DFT results

Compound & Functional & γ_int [J/m²] \\
\hline
YRh2 on SiGe(001) & r²SCAN & -0.40 \\
film of AuGa on InP(001) & r²SCAN & 0.66 \\
film of PtTe2 on diamond(111) & r²SCAN & 3.67 \\
Cr3Ga on BP(001) & r²SCAN & 1.94 \\